HSE06 run on beta-Si3N4 (P63/m), Y on Si's site, charge +1, spin 1, about Cs symmetry, nucleus: N with 2 Si at 1.68 Å and 1 Y at 2.20 Å, 3.0 Å from the atom with the most spin finished: ¹⁴N Fermi contact hyperfine constant = 3.69 MHz, ¹⁴N anisotropic hyperfine constant b (A∥ = a + 2b) = 0.90 MHz, ¹⁴N NQCC = 1.60 MHz, quadrupolar asymmetry parameter η_Q = 0.72, ∫(ρ↑ − ρ↓) dV over the atom's Voronoi cell = 0.030 electrons, integrated s spin density inside the atomic PAW sphere = 0.003 electrons